formula & symmetry & system & method & remark & calculated band gap [eV] \\
\hline
MnFe$_{2}$Pt (100) surface & #139 & 5.4 Å film & HSE & not the ground state & 0.00 \\